First-principles data

Crystal & Symmetry & System & Theory & Remark & ΔEb for e⁻ capture (Marcus), initial charge state +3 [eV] \\
\hline
zinc-blende GaP & F-43m & vacancy of P, net spin 0 μB at charge +3 and 1 μB at charge +2 & DD-r²SCAN & one charge is never the lowest (negative U); other motions may carry the capture; such barriers missed their lab check, and real ones can be far lower & 1.83 \\